DFT results

Within ωB97M-V//ωB97X-D3(BJ), the gas-phase dissociation WF2Cl4⁻ → WFCl4⁻ + F (remark: not checked against measurements; far from the other functionals) is found to have a dissociation energy at 0 K of 4.81 eV.
Within ωB97M-V//ωB97X-D3(BJ), the gas-phase dissociation InCl2(NEt2)⁻ → InCl2 + NEt2⁻ (remark: not checked against measurements) is found to have a dissociation energy at 0 K of 3.50 eV.
Within ωB97M-V//ωB97X-D3(BJ), the gas-phase dissociation TaCl5(PH3)⁺ (in loosely held pieces) → TaCl5⁺ + PH3 (remark: not checked against measurements; DFT may falsely share the charge between the ion's pieces) is found to have a dissociation energy at 0 K of 1.49 eV.
the gas-phase dissociation TiCl4(NMe3)⁺ (in loosely held pieces) → TiCl3(NMe3) + Cl⁺ was studied in ωB97M-V//ωB97X-D3(BJ) (remark: not checked against measurements), where its dissociation energy at 0 K equals 7.61 eV.
Within ωB97M-V//ωB97X-D3(BJ), formation of the IrCl(CO)2⁻ product ion from gas-phase IrCl(CO)3⁻ by CO loss (remark: not checked against measurements) is found to have a dissociation energy at 0 K of 0.94 eV.
Within ωB97M-V//ωB97X-D3(BJ), the gas-phase dissociation Ga(SiH3)2⁺ → Ga(SiH3)⁺ + SiH3 (remark: not checked against measurements) is found to have a dissociation energy at 0 K of 2.66 eV.
Within ωB97M-V//ωB97X-D3(BJ), the reaction BF(NH2)2⁺(g) → B(NH2)2(g) + F⁺(g) (remark: not checked against measurements) is found to have a dissociation energy at 0 K of 15.05 eV.
Within ωB97M-V//ωB97X-D3(BJ), the gas-phase dissociation AlH2(SiH3)⁻ → AlH2 + SiH3⁻ (remark: not checked against measurements) is found to have a dissociation energy at 0 K of 2.29 eV.
the gas-phase dissociation GaMe2F⁻ → GaMe2⁻ + F was studied in ωB97M-V//ωB97X-D3(BJ) (remark: not checked against measurements), where its dissociation energy at 0 K equals 4.99 eV.
the gas-phase dissociation Ru(allyl)I⁺ → RuI + allyl⁺ was studied in ωB97M-V//ωB97X-D3(BJ) (remark: not checked against measurements; unsure, as CCSD(T) disagrees; a ground state's spin is unsure), where its dissociation energy at 0 K equals 3.12 eV.
Within ωB97M-V//ωB97X-D3(BJ), the gas-phase dissociation InMe3(SMe2)⁻ (in loosely held pieces) → InMe2(SMe2)⁻ (as loosely held pieces) + CH3 (remark: not checked against measurements; the ion is at best metastable; a dipole-bound anion wouldn't show in this basis) is found to have a dissociation energy at 0 K of 1.71 eV.
the gas-phase dissociation RhCp(CO)(N2)⁺ → RhCp(CO)⁺ + N2 was studied in ωB97M-V//ωB97X-D3(BJ) (remark: not checked against measurements), where its dissociation energy at 0 K equals 0.81 eV.
the gas-phase dissociation ZnEt(OtBu)⁻ → ZnEt⁻ + OtBu was studied in ωB97M-V//ωB97X-D3(BJ) (remark: not checked against measurements; the ion is at best metastable), where its dissociation energy at 0 K equals 2.86 eV.
Within ωB97M-V//ωB97X-D3(BJ), the gas-phase dissociation C2H3F⁺ → CHF=CH⁺ (rearranged) + H (parent molecule: fluoroethylene) (remark: not checked against measurements) is found to have a dissociation energy at 0 K of 3.35 eV.
the gas-phase dissociation NbH4⁻ → NbH3⁻ + H was studied in ωB97M-V//ωB97X-D3(BJ) (remark: not checked against measurements), where its dissociation energy at 0 K equals 3.16 eV.
Within ωB97M-V//ωB97X-D3(BJ), the formation of H⁺ and ScH2 by cleavage of the rearranged molecular ion ScH3⁺ in the gas phase (remark: not checked against measurements) is found to have a dissociation energy at 0 K of 9.19 eV.
the dissociation of BiBr2⁻ into BiBr and Br⁻ in the gas phase was studied in ωB97M-V//ωB97X-D3(BJ) (remark: not checked against measurements), where its dissociation energy at 0 K equals 1.44 eV.
the gas-phase fragmentation [ZrF(OH)2]⁺ → [ZrF(OH)]⁺ + OH was studied in ωB97M-V//ωB97X-D3(BJ) (remark: not checked against measurements), where its dissociation energy at 0 K equals 5.54 eV.
the gas-phase dissociation CrS3⁻ → CrS2 + S⁻ was studied in ωB97M-V//ωB97X-D3(BJ) (remark: not checked against measurements; unsure, as CCSD(T) disagrees; spin-contaminated), where its dissociation energy at 0 K equals 4.37 eV.
the gas-phase dissociation SiMeI3⁺ (rearranged) → SiI3⁺ + CH3 was studied in ωB97M-V//ωB97X-D3(BJ) (remark: not checked against measurements), where its dissociation energy at 0 K equals 1.89 eV.
the reaction SFBr⁺(g) → SBr(g) + F⁺(g) was studied in ωB97M-V//ωB97X-D3(BJ) (remark: not checked against measurements), where its dissociation energy at 0 K equals 11.45 eV.
Within ωB97M-V//ωB97X-D3(BJ), the gas-phase dissociation Hdmpd⁺ → CH3C(CH)CH3 + CH3CCH2⁺ (parent molecule: 2,4-dimethyl-1,3-pentadiene) (remark: not checked against measurements) is found to have a dissociation energy at 0 K of 4.24 eV.
the gas-phase dissociation MoO2Cl(OEt)⁺ → MoOCl(OEt)⁺ + O was studied in ωB97M-V//ωB97X-D3(BJ) (remark: not checked against measurements; the ion is at best metastable), where its dissociation energy at 0 K equals 3.79 eV.
the gas-phase dissociation SiH2(SMe2)⁻ (in loosely held pieces) → SiH2⁻ + Me2S was studied in ωB97M-V//ωB97X-D3(BJ) (remark: not checked against measurements), where its dissociation energy at 0 K equals 0.28 eV.
Within ωB97M-V//ωB97X-D3(BJ), the gas-phase reaction CFCl⁻ → CF⁻ + Cl (remark: not checked against measurements) is found to have a dissociation energy at 0 K of 4.00 eV.
Within ωB97M-V//ωB97X-D3(BJ), the gas-phase dissociation CHClBr2⁻ (in loosely held pieces) → CClBr2⁻ + H (remark: not checked against measurements) is found to have a dissociation energy at 0 K of 3.02 eV.
the dissociation of SiFClI2⁻ into SiFI2 and Cl⁻ in the gas phase was studied in ωB97M-V//ωB97X-D3(BJ) (remark: not checked against measurements), where its dissociation energy at 0 K equals 2.46 eV.
the gas-phase dissociation Ru(NH3)⁻ (in loosely held pieces) → Ru⁻ + NH3 was studied in ωB97M-V//ωB97X-D3(BJ) (remark: not checked against measurements; an atom's spin-orbit lowering may be too small), where its dissociation energy at 0 K equals 0.22 eV.
Within ωB97M-V//ωB97X-D3(BJ), the unimolecular dissociation pathway Si(SiH3)Cl2⁻ → SiH3⁻ + SiCl2 in vacuum (remark: not checked against measurements) is found to have a dissociation energy at 0 K of 2.51 eV.
the gas-phase dissociation Ir(allyl)(CO)⁺ → Ir(CO) + allyl⁺ was studied in ωB97M-V//ωB97X-D3(BJ) (remark: not checked against measurements), where its dissociation energy at 0 K equals 3.61 eV.
the reaction MoO2(OH)2⁺(g) → MoO(OH)2(g) + O⁺(g) was studied in ωB97M-V//ωB97X-D3(BJ) (remark: not checked against measurements; a ground state's spin is unsure), where its dissociation energy at 0 K equals 9.24 eV.
Within ωB97M-V//ωB97X-D3(BJ), the gas-phase dissociation Fe(O2CH)2⁺ → Fe(O2CH) + O2CH⁺ (rearranged) (remark: not checked against measurements; a ground state's spin is unsure) is found to have a dissociation energy at 0 K of 3.57 eV.